Simulation summary

Task: estimate the DD-r²SCANH result for GdOH (R-3m).
Answer: maximum atom-resolved spin moment 6.799 μB

Q: What does HSE06 give for orthorhombic NbMo (Cmmm)?
A: The calculated band gap is 0.00 eV.

Q: What does SevenNet-0 (machine-learned potential) give for tetragonal CdMgO2 (I-42d)?
A: The lowest optical phonon frequency at Γ (imaginary shown as negative) is 100.4 cm-1.

Q: What does r²SCAN+SOC give for 211 MAX phase Ta2AlC?
A: The V/N is 14.2 Å3/atom.

Q: What does rev-vdW-DF2 give for rhombohedral NiCl3 (R-3)?
A: The single-crystal elastic constant C44 is 2.90 GPa, the maximum atom-resolved spin moment is 0.677 μB and the VRH Poisson's ratio is 0.340.

Task: estimate the PBEsol result for Cd4SiGe3N8 (P-4).
Answer: electron effective mass 0.16 mₑ

Task: estimate the PET-OMat-S (machine-learned potential) result for hexagonal Ta3Hf3GeSi2 (P-62m).
Answer: single-crystal elastic constant C44 84.85 GPa, VRH Poisson's ratio 0.298, aggregate compressional wave velocity VP 4.668 km/s, transverse sound velocity vt of the polycrystalline aggregate 2.504 km/s and Debye temperature derived from elastic moduli 318.5 K

Task: estimate the revTPSS result for tetragonal SrCoHgGa2 (P4/mmm) (remark: doubtful).
Answer: n at 589 nm 4.043

Task: estimate the PET-MAD-S 1.6 (machine-learned potential) result for tetragonal YSc2Pd3 (P4/mmm) (-1.6% (001) biaxial strain).
Answer: E_strained − E_unstrained 4.450 meV per atom and average in-plane stress (tensile positive) -2.353 GPa

Task: estimate the HSE06 result for cubic Ca8Co (Fm-3m).
Answer: lowest optical phonon frequency at Γ (imaginary shown as negative) 63.41 cm-1

Q: What does r²SCAN give for La2ZrSn2 (Immm)?
A: The Debye temperature derived from elastic moduli is 249.7 K.

Task: estimate the MACE-MPA-0 (machine-learned potential) result for Zr3Pd4In2 (P-3m1) (at 9 GPa).
Answer: V/N 17.6 Å3/atom

Task: estimate the r²SCAN+rVV10 result for tetragonal HfMn2Ni9 (I4/mmm) (56% unlike-species pairs, I4/mmm ordering).
Answer: calculated band gap 0.00 eV

Q: What does MACE-MPA-0 (machine-learned potential) give for Mn2BiSb3 (Fmm2)?
A: The lowest optical phonon frequency at Γ (imaginary shown as negative) is 52.07 cm-1.

Q: What does PET-OMat-S (machine-learned potential) give for tetragonal Ir2NiCuAl2 (P4mm)?
A: The formation energy per atom is -0.52 eV per atom.

Task: estimate the PET-OMat-S (machine-learned potential) result for rhombohedral Hf2PtNiSi2 (R3m).
Answer: formation energy per atom -0.89 eV per atom

Q: What does SOGGA11 give for AlB2-type BaGa2 (remark: doubtful)?
A: The mean magnitude of the group velocity on the Fermi surface is 4.214 10⁵ m/s.

Task: estimate the HSE06 result for ZrSn (Cmcm).
Answer: formation energy per atom -0.53 eV per atom

Task: estimate the MS-PBEl result for TiTaRe2Mo2 (Imm2).
Answer: density of electronic states g(E) within roughly 0.2 eV on either side of the Fermi level 1.084 states/eV per atom

Q: What does PBEsol give for CsGeSbBr6 (P312)?
A: The formation energy per atom is -1.02 eV per atom.

Q: What does HISS give for orthorhombic Lu9ZnGa2 (Cmmm)?
A: The V/N is 26.3 Å3/atom.

Q: What does PBEsol give for orthorhombic V2CoGa (Immm)?
A: The density of electronic states g(E) within roughly 0.2 eV on either side of the Fermi level is 0.878 states/eV per atom and the mean magnitude of the group velocity on the Fermi surface is 2.579 10⁵ m/s.

Task: estimate the MACE-MPA-0 (machine-learned potential) result for tetragonal Fe2PtMnNi4 (P4/mmm) (remark: without LO-TO splitting).
Answer: top zone-centre optical mode 257 cm-1

Q: What does rev-vdW-DF2 give for trigonal Pd3SeS3Te2 (P3m1) (lattice parameters set to Pt3SeS3Te2 values)?
A: The density of electronic states g(E) within roughly 0.2 eV on either side of the Fermi level is 0.488 states/eV per atom.